Simulation summary

Q: What does r²SCAN+rVV10 give for a shorted capacitor of polar (Pca21) Hf0.5Zr0.5O2 (001) on Ti-ended TiN(111) and under Ir(111) (8 cation planes thick, ordered alloy, rock-salt TiN and fcc Ir strained to fit the film, abrupt single-domain model, polarization counted from cubic fluorite, polarized toward the top interface, at the interface that the polarization points toward) (remark: not checked against measurements; the top electrode is strained by up to 6.9%)?
A: The 2D density of Hf(film)···Ir(electrode) close contacts is 15.1 per nm², the shortest distance from a film hafnium atom to an electrode iridium atom is 2.82 Å and the average Hf(film)–Ir(electrode) contact distance is 3.01 Å.